Simulation summary

* N6Nb5Ti (P-6m2, No. 187): r2SCAN meta-GGA average DOS within approximately ±0.4 eV of the Fermi level 0.263 states/eV per atom
* ordered Sb1.5P2As1.5Al2 (R3m, No. 160): DFT (PBE) average DOS within approximately ±0.4 eV of the Fermi level 0.139 states/eV per atom
* IIn2P (P3m1, No. 156), at 1.5 GPa: r2SCAN+D3(BJ) average DOS within approximately ±0.4 eV of the Fermi level 0.181 states/eV per atom
* Nb2MoO6 (P42/mnm), -2.25% uniaxial strain along [001], other dimensions held: DFT (PBEsol) average DOS within approximately ±0.4 eV of the Fermi level 0.383 states/eV per atom, E_strained − E_unstrained 8.035 meV atom⁻¹, uniaxial tensile stress (negative in compression) -9.826 GPa
* Ca2Cu3O6Sr (Cmmm, No. 65): DFT (PBEsol) average DOS within approximately ±0.4 eV of the Fermi level 0.201 states/eV per atom
* Co3Ni2Si10 (Immm, No. 71), +3% biaxial (001) strain at constant perpendicular cell length: LAK average DOS within approximately ±0.4 eV of the Fermi level 0.214 states/eV per atom
* ordered Hg0.5Zn0.5SnO2 (P4/nmm, No. 129): r2SCAN meta-GGA average DOS within approximately ±0.4 eV of the Fermi level 0.174 states/eV per atom
* O4TiV (P-421m, No. 113), +1.5% biaxial (001) strain at constant perpendicular cell length: DFT (PBEsol) average DOS within approximately ±0.4 eV of the Fermi level 0.401 states/eV per atom, spin polarisation in the vicinity of the Fermi level 81.84 %, maximum atom-resolved spin moment 0.930 μ_B, average in-plane stress (σxx + σyy)/2 (tensile > 0) 6.917 GPa
* Mg5Hg (P2/m), on the lattice of Mg5Zn: DFT (PBEsol) average DOS within approximately ±0.4 eV of the Fermi level 0.331 states/eV per atom
* TaWS2Se2 (P3m1), +2.4% uniaxial strain along [1-100], other dimensions held: DFT-LDA (remark: doubtful: the average over energy may be far from the value at the Fermi level itself, and can even change the other way) average DOS within approximately ±0.4 eV of the Fermi level 0.353 states/eV per atom
* CNb4P3 (P3m1, No. 156): r2SCAN meta-GGA average DOS within approximately ±0.4 eV of the Fermi level 0.467 states/eV per atom
* C14 Laves phase Re2Zr: AM05 average DOS within approximately ±0.4 eV of the Fermi level 0.942 states/eV per atom
* MoSi2Ta (Pmm2, No. 25), at 2.5 GPa: DFT (PBEsol) average DOS within approximately ±0.4 eV of the Fermi level 0.551 states/eV per atom
* Ca2O4Ta (Cmce, No. 64), cell parameters taken from Ca2RuO4: DFT-LDA average DOS within approximately ±0.4 eV of the Fermi level 0.300 states/eV per atom
* Ta4Al3C6 (P63/mmc): DFT (PBE) average DOS within approximately ±0.4 eV of the Fermi level 0.191 states/eV per atom
* Fe2Ni9Pt (P4/mmm, No. 123): PW91 average DOS within approximately ±0.4 eV of the Fermi level 1.045 states/eV per atom, spin polarisation in the vicinity of the Fermi level -50.72 %, maximum atom-resolved spin moment 2.818 μ_B